Calculated properties

Compound, Case, Theory, Remark, Isotropic ⁹⁹Tc hyperfine coupling a [MHz], ⁹⁹Tc dipolar hyperfine constant b (A∥ = a + 2b) [MHz]
rock-salt MgO, "technetium on the magnesium site, charge +1, spin 1, about D4h symmetry, nucleus: Tc with 6 O at 2.05 to 2.12 Å, part of the defect and with the most spin", HSE06 hybrid DFT, "transition-metal guests' couplings missed their lab check; the orbital term is left out, and may be large", -350, 70.2